According to r2SCAN, Mo_Si at the Si core of the basal-plane 90° Shockley partial dislocation in silicon carbide (space group No. 186) (4H polytype, Burgers vector 1/3⟨1-100⟩, line along ⟨11-20⟩, glide plane (0001), core structure: glide set, with the single-period reconstruction, one defect per 12.3 Å of line) has a shortest interatomic distance from Mo in the bulk crystal (charge state 0) of 2.03 Å, a Löwdin charge of Mo in the bulk, charge state 0 of 0.96 e, a m_Hirshfeld(Mo) in the bulk, q = 0 of 1.46 Bohr magnetons and a V_rel in bulk (charge state 0) of 7.7 Å3.